Calculations on aqueous [CoF2(H2O)4] (octahedral, quartet) with B3LYP-D4/C-PCM with no outer waters yield a d_min(Co–F) of 1.960 Å, a maximum Co–F bond length of 1.968 Å, a length of the shortest Co–OH₂ bond of 2.197 Å and a maximum Co–O distance to coordinated water of 2.206 Å.

Calculations on aqueous [CoF3(H2O)2]⁻ (trigonal bipyramidal, quartet) with B3LYP-D4/C-PCM with no outer waters yield a d_min(Co–F) of 1.938 Å, a maximum Co–F bond length of 1.945 Å, a length of the shortest Co–OH₂ bond of 2.172 Å and a maximum Co–O distance to coordinated water of 2.313 Å.